PBE+U gives triclinic TiGe$_{2}$S$_{2}$O$_{4}$ (space group P1) a V/N of 18.2 Å³/atom.